DFT results

r²SCAN+rVV10 run on Pt/1H-MoTe₂ monolayer with one upper-face Te monovacancy (one Pt atom, no substrate), adatom arriving from the upper side, at its relaxed position finished: QB(Pt) = -0.62 e, Hirshfeld-partitioned spin magnetization on Pt = 0.00 Bohr magnetons, net spin moment = 0 Bohr magnetons, closest Pt–Mo distance = 2.61 Å
hybrid DFT (HSE06) run on hexagonal La₂O₃, lanthanum-site titanium (Ti_{La}), ground-state structure at each charge state q (remark: the supercell may bias an open shell's anisotropy; not checked against measurements) finished: algebraically smallest eigenvalue of Pij, the elastic dipole tensor, in the +2 charge state with EF at the valence-band edge (positive if the crystal expands) = -5.2 eV, intermediate principal value of the force dipole tensor (elastic dipole, positive for dilation of the crystal) in the +2 charge state, EF at the valence band top = -3.4 eV, largest principal value of the elastic dipole tensor in charge state +2 with the Fermi level at the VBM (positive for lattice expansion) = 5.5 eV
ωB97M-V//r²SCAN+rVV10 run on α-AlF₃(01-12) with one extra AlF₃ formula unit, ligand transfer F* + AlCl(CH3)2 → CH3* + AlFCl(CH3), which hands CH3 to the added Al atom (originally bonded to 5 F; already with 2 CH3 in place of as many F), cell area 1.92 nm² (remark: r2SCAN+rVV10 missed its lab check on barriers; a higher saddle may lie on the way; other bonds change too) finished: Ea,rev (from the adsorbed products) = 1.29 eV, largest cumulative energy rise from any state to a later one on the reaction and desorption pathway = 2.37 eV
ωB97X-D3(BJ) run on gaseous NHiPr, name: isopropylaminyl radical finished: least positive Hirshfeld partial charge among the CH₃ groups = 0.02 e, highest Hirshfeld charge on any CH₃ group = 0.03 e, Hirshfeld partial charge on the CH unit = 0.02 e, Hirshfeld partial charge on the NH unit = -0.06 e, minimum Hirshfeld spin population on a single CH₃ group = 0.01, highest Hirshfeld spin density on any one CH₃ group = 0.05
LAK on r²SCAN geometries run on InGaZnO₄ in the amorphous state, In atom (neighbours O at 2.11, 2.11, 2.13, 2.14 and 2.14 Å; nearest metal Ga at 2.98 Å; 2.37 Å from the defect) at an O vacancy (charge +1; the missing O was bonded to 3 In and 1 Zn; nearest metals In at 2.1 Å, In at 2.3 Å, In at 2.4 Å, Zn at 2.4 Å and Zn at 3.0 Å) (remark: a learned potential made the glass; it may ionize in a larger cell; this form is never the stable one in HSE06) finished: s-orbital spin population in the atom's PAW sphere = 0.008 electrons, p spin population ρp inside the atom's PAW sphere = 0.005 electrons, nd↑ − nd↓ in the atom's PAW sphere = 0.005 electrons
optB88-vdW//r²SCAN+rVV10 run on clean Ru(0001), (cyclopentadienyl)tris(dimethylamido)hafnium adsorbed on a full inhibitor layer of 3-hexyne (bound by hexyne → C6H9* + ½ H2; 3.2 per nm²), supercell area of 1.57 nm² (remark: not checked against measurements) finished: molecular adsorption energy (negative if bound) = -1.04 eV
DFT (r2SCAN) run on crystalline silicon (Fd-3m) with 3.9×10²⁰ cm⁻³ of arsenic impurities occupying 0.781% of the lattice sites, neutral dopants in a periodic supercell, lattice constants fixed at the undoped r2SCAN values, -43m site symmetry (remark: not checked against measurements) finished: mean As nearest-neighbour bond length = 2.429 Å, off-centre displacement of arsenic = 0.00 Å, average distance from the original host atom to its nearest neighbors before substitution = 2.357 Å
r²SCAN+rVV10 run on w-GaN:Sc with Sc at 33.3% of cation sites, located in every other (0001) cation plane, Ga₃₂Sc₁₆N₄₈ supercell, zero stress finished: average volume per cation = 24.57 Å³, c-to-a ratio = 1.587, mean wurtzite u value = 0.3838
transition-state theory on HSE06-D3(BJ)//r²SCAN+rVV10 run on amorphous SiO2 with 4.1 OH per nm², etch step (*O)2SiF(OH) + HF(g) + NH3(g) → (*O)SiF2(OH) + *OH + NH3(g) (HF breaking the Si-O back bond, with NH3 as the proton's relay), at a site where one Si atom starts bonded to F at 1.59, O at 1.59, O at 1.61, O at 1.63 Å, 1.45 nm² cell (remark: r2SCAN+rVV10 missed its lab check on barriers; one patch of a glass that a learned potential made; one site of one small amorphous model; the products lie above the transition state; the reference surface relaxed to a lower form; the surface is metastable, as it has a lower form) finished: log10(k/s⁻¹) from the adsorbed state at 25 °C = 2.9, log10(k/s⁻¹) from the adsorbed state at 250 °C = 6.9, log10(k/s⁻¹) from the adsorbed state at 600 °C = 9.1
rev-vdW-DF2//r²SCAN+rVV10 run on SiH2Cl2 adsorbed on chlorinated rutile TiO2(110), with 2.6 terminal Cl and 2.6 bridging Cl per nm², coverage 0.87 per nm², intact (remark: not checked against measurements; depends on the slab's thickness; at best metastable, as a reacted form is lower in r2SCAN+rVV10) finished: ΔE_ads (negative means binding) = -0.59 eV
ωB97M-V/SMD//B3LYP-D4 with no outer waters and a literature proton hydration energy run on aqueous equilibrium [Bi(C3H4N2)(H2O)7]³⁺ ⇌ [Bi(C3H4N2)(OH)(H2O)4]²⁺ + 2 H2O + H⁺, ligand, in any protonation state: pyrazole (remark: this method missed its lab check; the method's mean absolute error on like measurements is 4.1 log units) finished: acid dissociation constant (pKa) at 25 °C = -4.2, ΔG°_rxn(25 °C) = -24.0 kJ mol⁻¹
r²SCAN+rVV10 run on SiH₄/Si(100)-(2×1)-F (one F bonded to each dimer atom), molecular adsorption, coverage 0.85 nm⁻² finished: minimum non-bonding separation of adsorbate Si from surface F = 3.05 Å, largest Δd(Si-H) on adsorption = 0.014 Å
hybrid DFT (HSE06) run on Si₂N₂O (space group Cmc2₁), silicon-site zinc (Zn_{Si}), charge +1, spin 3/2, about C1 symmetry, nucleus: O with 2 Si at 1.61 to 1.64 Å, 2.64 Å from the atom with the most spin (remark: not fully relaxed) finished: p contribution to the site's PAW-sphere spin magnetisation = 0.022 electrons
r²SCAN-D4/SMD//B3LYP-D4 run on HCl-induced Si–Si bond scission in the silicon model cluster Si(SiH₃)F₂–SiH₃ in the aqueous phase, 3 extra explicit H2O, [preassociated etchant] = 1 M, associative mechanism (remark: this method missed its lab check) finished: Gibbs free energy barrier at 25 °C (largest rise from the reactants or any preceding minimum) = 115.9 kJ mol⁻¹, log10(k_Eyring/s⁻¹) per bond at 25 °C with 1 mol/L pre-associated etchant = -7.5
PBEsol ΔSCF on r²SCAN geometries run on ordered Hf₀.₅Zr₀.₅O₂ (space group Pc), hafnium–oxygen divacancy (Vac_{Hf}–Vac_{O}), polar orthorhombic phase, Hf and Zr in alternate (001) planes, charge -2, on the O site with 2 Hf at 2.04 to 2.13 Å and 1 Zr at 2.17 Å, atom: Zr with 6 O at 2.00 to 2.19 Å, 2.3 Å from the defect (remark: such values missed their lab check, which had only other elements) finished: Zr 3d core-level shift relative to the perfect crystal = -0.14 eV
harmonic transition-state theory on rev-vdW-DF2 run on reaction Al(CH3CH(CH2)CH3)3* + TiCpCl3* → Al(CH3CH(CH2)CH3)3Cl* + TiCpCl2* on Al-terminated γ-TiAl(110) (remark: this method missed its lab check on barriers; the program warned about an electronic state; only an estimate, as no saddle converged) finished: log10 of the reverse rate constant in s⁻¹ at 300 °C, per site at unit coverages = -0.5